Simulation summary

LaSnSe (space group I4/mmm), neutral Se interstitial, 30-atom cell / HSE06 / electronic density of states near the Fermi level (within about 0.4 eV): 0.190 states/eV per atom
VHfS2Te2 (space group P2/m, #10), As-for-Te substitution (As_Te), 1 in 8 / PET-OMat-S (machine-learned potential) (remark: doubtful: it includes the strain energy of another functional's geometry) / substitution energy E_sub: 0.75 eV
Si3C2Sn (space group P3m1, #156), P-for-C substitution (PC) (site 2 of 4), 1 in 12 / HSE06 (remark: doubtful: it includes the strain energy of another functional's geometry) / substitution energy E_sub: -1.16 eV
Ir2NbTiY (space group I-4m2, #119), (100) face, 8.6 Å film / PET-OMAD-S (machine-learned potential) / surface energy: 1.86 J/m^2